At the MACE-MPA-0 (machine-learned potential) level, a neutral nickel self-interstitial (Niᵢ) in WCo₄NiSi₉ (R3m, no. 160) (45-atom cell, from the pure elements) shows a ΔE_f of -0.28 eV.
According to DFT-LDA, the (100) face of MnFeSn₄ (I422, no. 97) (12.9 Å film) has a density of states N(E) averaged over approximately E_F ± 0.2 eV of 0.772 states/eV per atom, a spin polarization P close to the Fermi level of -37.64 % and a maximum spin magnetic moment on a single atom of 2.907 μ_B.
According to DFT (PBEsol), Cu₂ZrS₃ (Cm, no. 8) has a cell volume per atom of 17.2 Å³ per atom.
According to TM, the (100) face of Cs₂PdI₂Cl₄ (I4/mmm, no. 139) (16.1 Å film) has an ionization potential (IP) of 6.32 eV.
At the DFT (PBEsol) level, Cs₄PdPtNi₂H₁₂ (C2/m, no. 12) shows an E_form of -0.27 eV per atom.
At the BEEF-vdW level, the (110) surface of InMnI3 (C2/m) (8.5 Å film) (remark: not the ground state) shows a calculated E_g of 1.31 eV.
According to TM, neutral copper in an interstitial position (Cuᵢ) in TlAsTe₂ (R3m, no. 160) (28-atom cell, from the pure elements) (remark: doubtful: it includes the strain energy of another functional's geometry) has a ΔE_f of 0.62 eV.
According to r2SCAN meta-GGA, Ba₆AgN (R3̄, no. 148) has a unit-cell parameter a of 7.670 Å and a c-axis lattice parameter of 22.14 Å.
At the r²SCAN+D3(BJ) level, a two-dimensional structure of Hf₂STe₃ (C2/m, no. 12) (3 layers) shows a density of states N(E) averaged over approximately E_F ± 0.2 eV of 0.131 states/eV per atom.
At the r2SCAN meta-GGA level, the (100) face of YZn₂Ga₂ (I4/mmm, no. 139) (6.1 Å film) (remark: doubtful) shows a density of states N(E) averaged over approximately E_F ± 0.2 eV of 0.487 states/eV per atom.
At the DFT (PBEsol) level, the (110) face of V₂MoCr (P4/mmm, no. 123) (4.2 Å film) shows an electron work function of 4.67 eV.
Experimentally, bulk LaO (NaCl type, Fm-3m) has a band gap of 0 eV (metallic, no gap). At the HSE06 hybrid DFT level, the (110) face of lanthanum monoxide (I4̄3m, no. 217) (10.5 Å film) shows a calculated E_g of 0.00 eV.
At the DFT (PBEsol) level, VNi5 (C2/m) (remark: without LO-TO splitting) shows a highest optical phonon frequency at Γ of 285 cm-1.
At the optB88-vdW level, the (001) face of Ba₄PdAu (C2/c, no. 15) (12.7 Å film) shows a density of states N(E) averaged over approximately E_F ± 0.2 eV of 0.751 states/eV per atom.
At the optB88-vdW level, the (112̄0) face of LaRhGe (P6₃/mmc, no. 194) (6.4 Å film) (remark: doubtful: it includes the strain energy of another functional's geometry) shows an E_surf of 1.35 J/m^2.
At the MACE-MPA-0 (machine-learned potential) level, a substitutional tin impurity at the germanium site (Sn_Ge) (site 1 of 2) in γ-germanium(II) selenide (1 in 16) (remark: doubtful: it includes the strain energy of another functional's geometry) shows a substitution energy of -0.12 eV.